Simulation summary

| formula | symmetry | case | method | remark | result |
|---|---|---|---|---|---|
| TaTi2SiC4 | P3m1 | - | GGA-PBEsol | - | E_form -0.06 eV per atom |
| tetragonal BCoMgMn2 | No. 123 | - | PET-OMat-S (machine-learned potential) | - | lowest optical phonon frequency at Γ (imaginary shown as negative) 38.97 cm-1 |
| monoclinic AuBaN | No. 15 | - | TM | doubtful: it includes the strain energy of another functional's geometry | E_form -0.32 eV per atom |
| tetragonal BaC4Co4Sr | No. 97 | - | r²SCAN | - | mean atomic volume 16.6 Å³ per atom |
| hexagonal LaPRh | No. 194 | - | PET-OMAD-S (machine-learned potential) | - | elastic stiffness coefficient c44 29.36 GPa; Poisson's ratio (Hill) 0.403; polycrystalline longitudinal sound velocity 4.422 km/s; aggregate shear-wave velocity VS 1.786 km/s; ΘD (elastic) 221.8 K |
| Sc5Rh4Cu | P4/mmm | - | SevenNet-0 (machine-learned potential) | - | incompressibility 138 GPa |
| trigonal Ca2H2O3 | No. 164 | +1.6% uniaxial strain along [11-20], other dimensions held | rev-vdW-DF2 | - | computed lowest direct band-gap energy E_dir 3.702 eV |
| trigonal Hf2PtSe10Zr2 | No. 156 | -0.75% uniaxial strain along [11-20] | rev-vdW-DF2 | - | mean atomic volume 24.2 Å³ per atom |
| monoclinic Mn2S6Ta | No. 12 | spins ferromagnetic | rev-vdW-DF2 | - | net magnetic moment μ 0.58 Bohr magnetons per atom |
| tetragonal ordered Pt3Al0.5In0.5 | No. 139 | - | GGA-PBEsol | - | mean atomic volume 15.3 Å³ per atom |
| tetragonal Cl2CrF2K | No. 123 | - | HSE | not the ground state | max. atomic spin moment ms 2.873 μB |
| triclinic C10H9N3 | No. 2 | at 0.5 GPa | DD-RSH-CAM | - | computed bandgap energy 5.09 eV |
| hexagonal GaNiTi | No. 189 | - | optB88-vdW | - | electronic density of states near the Fermi level (within about 0.2 eV) 0.674 states/eV per atom |
| cubic AlGaIn6O8Pt | No. 216 | - | B3PW91 | - | computed bandgap energy 2.08 eV |
| Cu3S2Se | P-4m2 | - | GGA-PBEsol | - | E_form -0.18 eV per atom |
| cubic Na2O6RuSc | No. 225 | - | MACE-MPA-0 (machine-learned potential) | - | incompressibility 124 GPa |